Computed values

r2SCAN+D3(BJ) predicts that SnPt2S2Se4 (P-3m1) has a V/N of 22.0 Å³/atom.

r2SCAN0 predicts that cubic double perovskite Sr$_2$AlTaO$_6$ (biaxially strained by +1% in the (110) plane) has a theoretical min. direct gap of 6.138 eV and a median of the optical transition energies of 12.29 eV.

BLYP gives tetragonal HfAuSi$_2$ (P4/nmm, tetragonal) an electronic density of states near the Fermi level (within about 0.2 eV) of 0.436 states/eV per atom.

r²SCAN gives monoclinic LaYRe$_2$CSi$_2$ (Cm, monoclinic) (lattice parameters set to LaYFe$_2$CSi$_2$ values) an electronic density of states near the Fermi level (within about 0.2 eV) of 0.481 states/eV per atom.